1. K2ZrN6H12 (R-3c, rhombohedral): r2SCAN volume 9.5 Å³ per atom
2. KAg2ZrF8 (P-1): r2SCAN volume 16.0 Å³ per atom
3. C14H17BrCl2N2S (P-1): r2SCAN+rVV10 volume 10.8 Å³ per atom
4. Ir4Y5Si10 (P4/mbm, tetragonal): r2SCAN volume 17.8 Å³ per atom
5. ZnAgMg (Immm, orthorhombic): r2SCAN volume 17.2 Å³ per atom
6. AlRb2H2F3 (Cmmm, orthorhombic): r2SCAN volume 18.0 Å³ per atom
7. In3AgHf2 (P4/mmm, tetragonal): r2SCAN volume 20.8 Å³ per atom
8. AuPd4Cr (C2/m, monoclinic): r2SCAN volume 15.3 Å³ per atom
9. Au2Ag5Pd (Cm, monoclinic): r2SCAN volume 17.0 Å³ per atom
10. ScHf2Zr5 (I4/mmm): r2SCAN volume 23.1 Å³ per atom
11. GaMoTa2 (P4/mmm, tetragonal): r2SCAN volume 16.5 Å³ per atom
12. Sc2PdIn8 (P4/mmm): r2SCAN volume 22.4 Å³ per atom